Simulation summary

With DFT (r2SCAN), we obtain for C at the asymmetric 104° grain boundary (2 -3 5)/(-1 0 -1) in MnP-type NiSi (lowest configuration found in the search, areal density 3.16 solute atoms/nm²) (remark: the solute changed the boundary's structure; a lower structure may exist; may depend on the cell's size) a shortest C-Si distance of 1.84 Å, a mean Bader charge of the C solute atoms of -1.62 e and a mean Voronoi volume of the C solute atoms of 9.4 Å³.
Calculations on Cᵢ migration in TiSi₂ (Fddd, orthorhombic) (with a the shortest axis and c the longest, at the highest saddle for diffusion along [100], C next to 3 Si and 2 Ti) with DFT (r2SCAN) yield a shortest C-Si distance of 1.88 Å, a shortest C-Ti distance of 2.01 Å, a distance of C from the nearest ideal Si site of 1.54 Å and a length of C's hop of 1.18 Å.